amorphous InGaZnO4, O atom (neighbours Ga at 1.93 Å (which has 4 O), Zn at 2.01 Å (5 O), Zn at 2.06 Å (4 O), In at 2.23 Å (6 O); 3.59 Å from the defect) at an O vacancy (charge +2; the missing O was bonded to 1 In and 3 Zn; nearest metals Zn at 2.0 Å, In at 2.2 Å, Zn at 2.4 Å, Zn at 2.7 Å and Zn at 3.3 Å), 1 eV broadening, energy scale calibrated to ZnO's measured peak by r²SCAN with half a core hole (remark: such values missed their lab check; a learned potential made the glass; includes a lasting rearrangement of the glass) → onset of the O K-edge absorption (where the cross-section reaches 0.25 Mb) 532.14 eV, centroid of the O K-edge absorption (over 528 to 548 eV) 538.69 eV, peak energy of the O K-edge absorption (1st of 4 peaks) 534.4 eV, peak energy of the O K-edge absorption (2nd of 4 peaks) 537.6 eV, peak energy of the O K-edge absorption (3rd of 4 peaks) 540.3 eV, peak energy of the O K-edge absorption (4th of 4 peaks) 543.4 eV